{"formula": "FeGa₂Se₃S", "sg": "P1, No. 1", "xc": "r²SCAN", "net magnetization [μ_B/atom]": 0.00}